a-In-Zn-O (cation ratio In:Zn = 1:5), O atom (bonded to 4 Zn at 1.97 to 1.99 Å), quenched sample no. 3, free of defects by LAK on r²SCAN geometries (remark: such values missed their lab check; a learned potential made the glass) → ¹⁷O NMR quadrupolar coupling parameter C_Q 1.06 MHz
BAs (space group F-43m), under a constant hydrostatic tension of 2 GPa, in tension along [100], other stresses relaxed, stress and strain counted from the hydrostatic state by DFT-r2SCAN → ε$_{trans}$ (⊥ load, ⊥ [010]) at ε$_{axial}$ = +15% -1.2 %, ε$_{trans}$ (⊥ load, ⊥ [010]) at ε$_{axial}$ = +17.5% -1.2 %, ε$_{trans}$ (⊥ load, ⊥ [010]) at ε$_{axial}$ = +20% -1.0 %, ε$_{trans}$ (⊥ load, ⊥ [010]) at ε$_{axial}$ = +22.5% -0.8 %, ε$_{trans}$ (⊥ load, ⊥ [010]) at ε$_{axial}$ = +25% -0.6 %, ε$_{trans}$ (⊥ load, ⊥ [010]) at ε$_{axial}$ = +27.5% -0.5 %
ferroelectric orthorhombic HfO$_2$, defect pair of Zr on the Hf site and Ta on the Hf site, charge -1, spin 1, about C1 symmetry, nucleus: Zr with 7 O at 2.06 to 2.32 Å, part of the defect, 3.34 Å from the atom with the most spin by r²SCAN on HSE06 geometries (remark: the electron may be partly the host's own) → net spin within the atom's Voronoi cell 0.069 electrons
adsorption structure of W(CO)$_6$ on bare, non-hydroxylated β-Si$_3$N$_4$(0001), not dissociated, surface concentration 0.67E14 cm-2 by r²SCAN+rVV10 (remark: the surface is metastable, as it has a lower form) → total Bader charge summed over the adsorbate atoms, net of nuclear charge -1.48 e, adsorption-induced change in vacuum level, ΔE$_{vac}$ 1.10 eV
P42/nmc tetragonal ZrO$_2$ containing 3.12% calcium and 3.12% tungsten on the metal sites, no applied stress, one SQS realization with cell contents Zr$_{30}$CaWO$_{64}$ by DFT (LDA) (remark: the same calculation in r2SCAN+rVV10 missed its lab check) → energy above the polar orthorhombic phase (Pca2_1) -0.4 meV per formula unit
ligand-exchange intermediate for PtF$_6$(g) + SiH$_2$I$_2$(g) → PtF$_5$I(g) + SiH$_2$FI(g), triplet, whose only reacting bonds are the old Pt-F and the new Si-F by PW6B95-D3(BJ)//ωB97X-D3(BJ) (remark: not checked against measurements; strong spin-orbit coupling is left out) → enthalpy minus the summed enthalpies of the isolated reactants, all at 298 K -301.5 kJ mol⁻¹
gas-phase reaction CoCp(CO)2 + SiF(OSiH3)3 → CoF(CO)2 + Si(OSiH3)3(cyclo[CHCHCHCHCH]), second reactant: a molecular model of a fluoride; surface modeled: silica by PW6B95-D3(BJ)//ωB97X-D3(BJ) (remark: not checked against measurements; another of the model's groups binds in the highest saddle, which may lie too low) → 298 K enthalpy of the transition structure for elementary step 2 of 2 on the singlet PES relative to infinitely separated reactants 205.7 kJ mol⁻¹
HfSiO4 (space group I41/amd), interstitial Ni, in the lowest form on its migration path by DFT-HSE06 (remark: the supercell may bias an open shell's anisotropy; not checked against measurements) → lowest eigenvalue of the elastic dipole tensor in charge state +2, with the Fermi level at the VBM (positive for lattice expansion) 6.9 eV, intermediate principal value of the elastic dipole tensor (positive = expansive) for charge state +2, Fermi level at the VBM 7.9 eV, largest principal value of the elastic dipole tensor in charge state +2 with the Fermi level at the VBM (positive for lattice expansion) 16.8 eV